- TaC in Fm-3m, Co migration by the vacancy mechanism, on C's site, paired with a vacancy of C: PBEsol on r2SCAN geometries (remark: not checked against measurements; activation energies built on it missed their lab check) migration barrier (in all three dimensions) 2.60 eV, top of the highest hop in which the guest moves (above the lowest guest-vacancy pair) 1.81 eV
- Rh surface vacancy at the fcc Rh (210) surface, extended 180-site supercell, bulk-truncated surface: DFT (PBEsol) (remark: the same calculation in r2SCAN missed its lab check on pure metals' adatoms; this ideal face wouldn't be stable in equilibrium) migration barrier (along [001]) 1.25 eV, migration barrier (across [001]) 1.25 eV
- tetragonal MoSi2 in I4/mmm, tetragonal, silver diffusion by exchange with a vacancy, substituting for Si, as a complex with a vacant Si site: RPBE on r2SCAN geometries (remark: not checked against measurements; activation energies built on it missed their lab check) migration barrier (within the (001) plane) 0.65 eV, upper bound on the migration barrier (in all three dimensions) 1.61 eV, top of the highest hop in which the guest moves (above the lowest guest-vacancy pair) 0.11 eV
- Ag in Fm-3m, F migration by the interstitial mechanism, path: the lowest for long-range travel: DFT (r2SCAN) migration barrier 0.30 eV
- cubic HfN in Fm-3m, cubic, nickel diffusion by exchange with a vacancy, substituting for N, as a complex with a vacant N site: PBEsol on r2SCAN geometries (remark: not checked against measurements; activation energies built on it missed their lab check) migration barrier (in all three dimensions) 3.07 eV, top of the highest hop in which the guest moves (above the lowest guest-vacancy pair) 3.07 eV
- fcc Ir, V_Ir-mediated Zn_Ir diffusion, path: the lowest for long-range travel: DFT (r2SCAN) migration barrier 2.44 eV
- the Al adatom on Al-terminated D022 Al3Nb(001), ideal cut, lowest-energy termination: DFT (PBEsol) (remark: the same calculation in r2SCAN missed its lab check on pure metals' adatoms; this ideal face wouldn't be stable in equilibrium) migration barrier 0.79 eV, migration barrier counted from the lowest metastable state on its path 0.69 eV
- diffusion of the Al vacancy in bulk Al3Sc: RPBE+D4 (remark: the same calculation in r2SCAN missed its lab check) migration barrier 1.01 eV
- cubic NiAl in Pm-3m, cubic, tungsten diffusion by exchange with a vacancy, substituting for Ni, as a complex with a vacant Ni site: optB86b-vdW on r2SCAN geometries (remark: not checked against measurements; an upper bound; activation energies built on it missed their lab check) migration barrier (in all three dimensions) 2.62 eV, top of the highest hop in which the guest moves (above the lowest guest-vacancy pair) 2.62 eV
- the Al vacancy on fcc Al(210), ideal cut: RPBE (remark: the same calculation in r2SCAN missed its lab check on pure metals' adatoms; this ideal face wouldn't be stable in equilibrium) migration barrier (along [001]) 0.57 eV, migration barrier (across [001]) 0.60 eV
- diffusion of the Ru vacancy along the coincidence interface of RuAl(110) with Si-terminated 3C-SiC(111), matched at 13:20 surface cells, rotated by 16.1°, SiC strained by 0.8% and -1.3%: RPBE (remark: the same calculation in r2SCAN missed its lab check; an idealized interface) migration barrier (along [001]) 2.66 eV, migration barrier (along [1-10]) 2.66 eV, migration barrier in the easiest direction minus the bulk's 0.69 eV, migration barrier in the easiest direction minus the bulk's, plus the segregation energy -0.18 eV
- monoclinic HfZrO4 in Pc, monoclinic, silver interstitial migration, an ordered alloy, path: the lowest for long-range travel along one line, charge +1: hybrid DFT (HSE06) (remark: not checked against measurements) migration barrier 1.28 eV
- α-Al2O3 in R-3c, F migration by the interstitial mechanism, path: the lowest for long-range travel within one plane, charge +1: hybrid DFT (HSE06) (remark: not checked against measurements) migration barrier 2.47 eV
- V adatom on the Si-terminated C40 VSi2(10-11) surface, most stable of the surface-atom displacements tried in the original surface cell: RPBE (remark: the same calculation in r2SCAN missed its lab check on pure metals' adatoms; its lowest form is V on Si's site plus Si adatom; a lower path may exist; uses lower magnetic states in which it wasn't relaxed; this form of the face wouldn't be stable in equilibrium) migration barrier (along [010]) 1.16 eV, activation energy of diffusion, formation plus migration (along [010], stoichiometric crystal at 300 °C) 2.21 eV, migration barrier counted from the lowest metastable state on its path (along [010]) 1.15 eV, migration barrier (across [010]) 1.29 eV, activation energy of diffusion, formation plus migration (across [010], stoichiometric crystal at 300 °C) 2.34 eV, migration barrier counted from the lowest metastable state on its path (across [010]) 1.29 eV
- Au vacancy on Al/Au-terminated fluorite AuAl2(110), ideal bulk termination: DFT (r2SCAN) (remark: this method missed its lab check on pure metals' adatoms; its lowest form is Al vacancy plus Al on Au's site; a lower path may exist; may depend on the cell's size; this ideal face wouldn't be stable in equilibrium) migration barrier (along [-110]) 0.97 eV, activation energy of diffusion, formation plus migration (along [-110], stoichiometric crystal at 300 °C) 2.20 eV, saddle-point energy relative to the unreconstructed defect (along [-110]) 0.94 eV, migration barrier (across [-110]) 1.74 eV, activation energy of diffusion, formation plus migration (across [-110], stoichiometric crystal at 300 °C) 2.97 eV, migration barrier counted from the lowest metastable state on its path (across [-110]) 1.71 eV
- m-ZrO2, lanthanum interstitial migration, path: the lowest for long-range travel along one line, charge +3: DFT (r2SCAN) (remark: not checked against measurements) migration barrier 1.90 eV
- ZrN in Fm-3m, Mo migration by the interstitial mechanism: optB86b-vdW on r2SCAN geometries (remark: not checked against measurements) migration barrier (in all three dimensions) 1.46 eV, solution energy at the highest saddle (against bulk Mo) 11.10 eV
- MoP in P-6m2, Mo migration by the vacancy mechanism, self-diffusion: DFT (r2SCAN) (remark: not checked against measurements; a structure wasn't relaxed in its final electronic state; a saddle isn't fully relaxed; activation energies built on it missed their lab check) migration barrier (within the (001) plane) 3.98 eV, upper bound on the migration barrier (in all three dimensions) 5.43 eV
- hexagonal MoC in P-6m2, hexagonal, cobalt diffusion by exchange with a vacancy, substituting for Mo, as a complex with a vacant Mo site: DFT (r2SCAN) (remark: not checked against measurements; activation energies built on it missed their lab check) migration barrier (within the (001) plane) 2.67 eV, upper bound on the migration barrier (in all three dimensions) 3.24 eV, top of the highest hop in which the guest moves (above the lowest guest-vacancy pair) 1.77 eV
- orthorhombic Al3Ni in Pnma, orthorhombic, Ni_Al-V_Al pair: DFT (r2SCAN) (remark: this method missed its lab check on diffusion in compounds; its lowest form is Ni vacancy plus 2 × Ni on Al's site; a lower path may exist) migration barrier (along a) 1.10 eV, activation energy of diffusion, formation plus migration (along a, stoichiometric crystal at 300 °C) 3.56 eV, migration barrier counted from the lowest metastable state on its path (along a) 1.01 eV, migration barrier (along b) 1.10 eV, activation energy of diffusion, formation plus migration (along b, stoichiometric crystal at 300 °C) 3.56 eV, migration barrier counted from the lowest metastable state on its path (along b) 1.00 eV
- Al3Ta in I4/mmm, interstitial Ta, D022 structure: DFT (PBEsol) (remark: the same calculation in r2SCAN missed its lab check on diffusion in compounds; its lowest form is Ta on Al's site plus Al interstitial) migration barrier (in the basal plane) 2.21 eV, activation energy of diffusion, formation plus migration (in the basal plane, stoichiometric crystal at 300 °C) 7.48 eV, migration barrier counted from the lowest metastable state on its path (in the basal plane) 1.64 eV, saddle-point energy relative to the unreconstructed defect (in the basal plane) 0.68 eV, migration barrier (along c) 2.26 eV, activation energy of diffusion, formation plus migration (along c, stoichiometric crystal at 300 °C) 7.53 eV
- ZB GaAs, hydrogen interstitial migration, path: the lowest for long-range travel, charge +1: DFT (PBEsol) migration barrier 0.49 eV
- hexagonal Hf in P63/mmc, hexagonal, cobalt diffusion by exchange with a vacancy, substituting for Hf, as a complex with a vacant Hf site: optB86b-vdW on r2SCAN geometries (remark: not checked against measurements; a lower path may be missing; may be too low, as another hop didn't converge) migration barrier (within the (001) plane) 0.75 eV, top of the highest hop in which the guest moves (above the lowest guest-vacancy pair) 0.75 eV
- A-type La2O3, V_La-mediated Ti_La diffusion, path: the lowest for long-range travel within one plane, charge -2: hybrid DFT (HSE06) (remark: not checked against measurements) migration barrier 1.94 eV, migration volume (positive if pressure raises the barrier) 16.9 Å³, slope of the migration barrier with tensile biaxial strain in the (001) plane -134 meV/%, slope of the migration barrier with tensile strain under uniaxial stress along [100] (minimum over orientations) -122 meV/%, slope of the migration barrier with tensile strain under uniaxial stress along [100] (maximum over orientations) 152 meV/%
- atomic Al(ads) on the Al-terminated (100) plane of CsCl-type ScAl, most stable termination, unreconstructed: DFT (r2SCAN) (remark: this method missed its lab check on pure metals' adatoms) migration barrier 0.23 eV, activation energy of diffusion, formation plus migration (stoichiometric crystal at 300 °C) 1.36 eV
- hexagonal Ru in P63/mmc, hexagonal, sodium diffusion by exchange with a vacancy, substituting for Ru, as a complex with a vacant Ru site: DFT (r2SCAN) (remark: not checked against measurements) migration barrier (in all three dimensions) 2.22 eV, top of the highest hop in which the guest moves (above the lowest guest-vacancy pair) 0.40 eV, solute-vacancy binding energy (positive if they attract) 0.48 eV
- diffusion of the Si vacancy along the coincidence interface of Si-terminated CoSi2(111) with bcc Ta(110), commensurate 5:8 supercell, rotated 24.7°, with Ta strained 0.5%/-1.5%: RPBE (remark: the same calculation in r2SCAN missed its lab check; an idealized interface) migration barrier (along [-101]) 1.86 eV, migration barrier (along [1-21]) 1.86 eV, migration barrier in the easiest direction minus the bulk's 0.22 eV, migration barrier in the easiest direction minus the bulk's, plus the segregation energy -1.09 eV
- the Zr adatom on Al-terminated D023 Al3Zr(110), ideal cut, lowest-energy termination: DFT (r2SCAN) (remark: this method missed its lab check on pure metals' adatoms; its lowest form is Zr on Al's site plus Al adatom; a lower path may exist; uses lower magnetic states in which it wasn't relaxed) migration barrier (across [-110]) 1.54 eV, activation energy of diffusion, formation plus migration (across [-110], stoichiometric crystal at 300 °C) 3.06 eV, migration barrier counted from the lowest metastable state on its path (across [-110]) 1.40 eV
- tetragonal Al3V in I4/mmm, tetragonal, v_Al, D0_22 structure: RPBE (remark: the same calculation in r2SCAN missed its lab check on diffusion in compounds) migration barrier (in the basal plane) 0.68 eV, activation energy of diffusion, formation plus migration (in the basal plane, stoichiometric crystal at 300 °C) 2.32 eV, migration barrier counted from the lowest metastable state on its path (in the basal plane) 0.44 eV, migration barrier (along c) 1.08 eV, activation energy of diffusion, formation plus migration (along c, stoichiometric crystal at 300 °C) 2.71 eV
- beta-Si3N4, carbon interstitial migration, path: the lowest for long-range travel along one line, charge -2: DFT (PBEsol) (remark: not checked against measurements) migration barrier 1.69 eV, migration volume (positive if pressure raises the barrier) -1.6 Å³, slope of the migration barrier with tensile biaxial strain in the (001) plane 47 meV/%, slope of the migration barrier with tensile strain under uniaxial stress along [100] (minimum over orientations) -166 meV/%, slope of the migration barrier with tensile strain under uniaxial stress along [100] (maximum over orientations) 141 meV/%
- diffusion of the Ru self-interstitial in bulk CsCl-type RuAl: RPBE (remark: not checked against measurements) migration barrier 0.06 eV
- the Si vacancy on Hf/Si-terminated FeB-type HfSi(110), ideal cut: RPBE (remark: the same calculation in r2SCAN missed its lab check on pure metals' adatoms; a lower path may exist; uses lower magnetic states in which it wasn't relaxed; another, rearranged cut of this plane is lower; this ideal face wouldn't be stable in equilibrium) migration barrier (along [001]) 2.29 eV, activation energy of diffusion, formation plus migration (along [001], stoichiometric crystal at 300 °C) 4.38 eV, migration barrier (across [001]) 2.45 eV, activation energy of diffusion, formation plus migration (across [001], stoichiometric crystal at 300 °C) 4.53 eV